DFT results

As at the Cu position (As$_{\mathrm{Cu}}$) in CdCu$_{2}$SiS$_{4}$ (space group No. 31) (sublattice concentration 1/8) was studied in LDA, where its computed largest gap near E$_{F}$ equals 0.686 eV and its computed E$_{gap}$ (HOMO-LUMO) equals 0.686 eV. In experiments on undoped CdCu2SiS4 (wurtz-stannite, Pmn21), the band gap is 2.45 eV (300 K, indirect).
Within PBEsol, S substituting for O in BaB2GeO6 (space group R-3) (1 in 24) is found to have a computed largest gap near E$_{F}$ of 3.436 eV and a computed E$_{gap}$ (HOMO-LUMO) of 3.436 eV.
Ce substituting for Th in CaLa2ThN4 (space group I4/mmm) (1 in 4) was studied in DSH, where its computed largest gap near E$_{F}$ equals 1.277 eV and its computed E$_{gap}$ (HOMO-LUMO) equals 1.277 eV.
Within HSEsol, a neutral In interstitial (In$_{\mathrm{i}}$) in InK$_{2}$CsCl$_{6}$ (space group No. 146) (calculated in a cell of 40 atoms) is found to have a computed largest gap near E$_{F}$ of 1.852 eV, a computed E$_{gap}$ (HOMO-LUMO) of 1.096 eV, a net μ$_{spin}$ per cell of 1 μ_B and a largest local magnetic moment (spin contribution) of 0.371 μ_B.
A neutral O vacancy (V$_{\mathrm{O}}$) (site 3 of 6) in NiNa$_{4}$TeO$_{6}$ (space group No. 2) (calculated in a cell of 48 atoms) was studied in DD-RSH-CAM, where its computed largest gap near E$_{F}$ equals 4.501 eV, its computed E$_{gap}$ (HOMO-LUMO) equals 4.501 eV, its net μ$_{spin}$ per cell equals 8 μ_B and its largest local magnetic moment (spin contribution) equals 1.828 μ_B.
Within HSE06, Hf at the Lu position (Hf$_{\mathrm{Lu}}$) in LuF$_{3}$ (space group No. 221) (sublattice concentration 1/8) is found to have a computed largest gap near E$_{F}$ of 8.630 eV, a computed E$_{gap}$ (HOMO-LUMO) of 0.189 eV and a largest local magnetic moment (spin contribution) of 0.766 μ_B.
A neutral S vacancy (V$_{\mathrm{S}}$) in MgBaS$_{2}$O$_{8}$ (space group No. 148) (calculated in a cell of 48 atoms) was studied in PBEsol, where its computed largest gap near E$_{F}$ equals 3.190 eV and its computed E$_{gap}$ (HOMO-LUMO) equals 1.819 eV.
Within r2SCAN+D3(BJ), S at the Se position (S$_{\mathrm{Se}}$) (site 4 of 5) in In$_{2}$Se$_{5}$ (space group No. 1) (sublattice concentration 1/20) is found to have a computed largest gap near E$_{F}$ of 1.444 eV and a computed E$_{gap}$ (HOMO-LUMO) of 1.444 eV.
Within WC, H substituting for O in KTlO2 (space group R-3m) (1 in 26) is found to have a computed largest gap near E$_{F}$ of 1.204 eV and a computed E$_{gap}$ (HOMO-LUMO) of 0.000 eV.
A neutral S vacancy (site 3 of 5) in Cd6S5Te (space group Cm) (36-atom cell) was studied in HSE06, where its computed largest gap near E$_{F}$ equals 1.726 eV and its computed E$_{gap}$ (HOMO-LUMO) equals 1.726 eV.
A neutral Na-on-Mg antisite in NaMgIrH6 (space group F-43m) (36-atom cell) was studied in HSE06, where its computed largest gap near E$_{F}$ equals 3.772 eV, its computed E$_{gap}$ (HOMO-LUMO) equals 0.000 eV, its net μ$_{spin}$ per cell equals 1 μ_B and its largest local magnetic moment (spin contribution) equals 0.088 μ_B.
C at the O position (C$_{\mathrm{O}}$) (4-fold site) in perovskite GaYO$_{3}$ (sublattice concentration 1/24) was studied in HSE06, where its computed largest gap near E$_{F}$ equals 2.522 eV, its computed E$_{gap}$ (HOMO-LUMO) equals 2.522 eV, its net μ$_{spin}$ per cell equals 2 μ_B and its largest local magnetic moment (spin contribution) equals 1.095 μ_B.